DFT results

GaZn2LiS4 (space group I-42m) by r²SCAN => lattice constant a 5.455 Å, lattice constant c 10.58 Å, density 3.541 g/cm³, mean distance to the nearest neighbour 2.311 Å
Al3Ir2Fe (space group P4/mmm) by r²SCAN => lattice constant a 2.939 Å, lattice constant c 8.848 Å, density 11.32 g/cm³, mean distance to the nearest neighbour 2.522 Å
CoYLa (space group Immm), +0.8% uniaxial strain along [100] by r²SCAN => lattice constant a 3.648 Å, lattice constant b 7.231 Å, lattice constant c 11.90 Å, density 6.068 g/cm³, mean distance to the nearest neighbour 2.688 Å, shortest distance from La to its first shell of neighbours 2.617 Å
Sc2NS (space group R-3m) by GGA-PBEsol => lattice constant a 3.338 Å, lattice constant c 17.30 Å, density 4.059 g/cm³, mean distance to the nearest neighbour 2.337 Å
SnGe7Si4 (space group P1) by r²SCAN => lattice constant a 6.936 Å, lattice constant b 6.937 Å, lattice constant c 6.937 Å, density 4.506 g/cm³, mean distance to the nearest neighbour 2.413 Å, shortest distance from Sn to its first shell of neighbours 2.569 Å
SiSe2F5 (space group C2/m) by r²SCAN+D3(BJ) => lattice constant a 13.64 Å, lattice constant b 3.516 Å, lattice constant c 5.240 Å, density 3.728 g/cm³, mean distance to the nearest neighbour 1.842 Å, β of the conventional cell 95.02 °
InAl3Sb4 (space group I-42m) by r²SCAN => lattice constant a 6.268 Å, lattice constant c 12.53 Å, density 4.609 g/cm³, mean distance to the nearest neighbour 2.692 Å, mean distance from Al to its 4 nearest neighbours 2.680 Å
V2MoTe6 (space group C2/m) by r²SCAN+D3(BJ) => lattice constant a 17.18 Å, lattice constant b 3.551 Å, lattice constant c 7.985 Å, density 7.097 g/cm³, mean distance to the nearest neighbour 2.622 Å, β of the conventional cell 112.2 °
Nb2HfSnS8 (space group P2/m) by rVV10 => lattice constant a 6.358 Å, lattice constant b 3.565 Å, lattice constant c 11.60 Å, density 4.671 g/cm³, mean distance to the nearest neighbour 2.525 Å, β of the conventional cell 90.43 °
TiRb2Cl6 (space group P-3m1) by r²SCAN => lattice constant a 6.978 Å, lattice constant c 5.858 Å, density 2.900 g/cm³, mean distance to the nearest neighbour 2.605 Å; vs measured: TiRb2Cl6 (Fm-3m): density = 2.92 g/cm³ (298 K)
SnIn4O8 (space group C2/m), -1.6% uniaxial strain along [001] by r²SCAN => lattice constant a 13.31 Å, lattice constant b 3.347 Å, lattice constant c 10.18 Å, density 6.261 g/cm³, mean distance to the nearest neighbour 2.049 Å, shortest distance from Sn to its first shell of neighbours 2.007 Å
CsRb3Tl2In2Te4 (space group Pm) by HSE06 => lattice constant a 6.599 Å, lattice constant b 4.811 Å, lattice constant c 16.63 Å, density 4.839 g/cm³, mean distance to the nearest neighbour 3.278 Å, β of the conventional cell 90.14 °
Ti3HfP2 (space group I4mm) by r²SCAN => lattice constant a 3.622 Å, lattice constant c 14.07 Å, density 6.907 g/cm³, mean distance to the nearest neighbour 2.597 Å
β-Ga2O3 (space group C2/m), +3% biaxial strain in the (010) plane by r²SCAN => lattice constant a 12.62 Å, lattice constant b 2.991 Å, lattice constant c 5.982 Å, density 5.675 g/cm³, mean distance to the nearest neighbour 1.882 Å, shortest distance from O to its first shell of neighbours 1.841 Å; vs measured: Ga2O3 (C2/m): a = 4.982, c = 13.433 Å (298 K, on the paper's own axes); unstrained Ga2O3 (beta, C2/m): density = 5.88 g/cm³
Cd5S2Se3 (space group R3m), -0.5% biaxial strain in the (0001) plane by HSE06 => lattice constant a 4.248 Å, lattice constant c 52.59 Å, density 5.233 g/cm³, mean distance to the nearest neighbour 2.594 Å, shortest distance from Cd to its first shell of neighbours 2.546 Å, longest distance from Cd to its first shell of neighbours 2.659 Å
Sr3Ba3S2Se4 (space group C2) by r²SCAN => lattice constant a 7.823 Å, lattice constant b 13.57 Å, lattice constant c 7.820 Å, density 4.478 g/cm³, mean distance to the nearest neighbour 3.139 Å, β of the conventional cell 109.5 °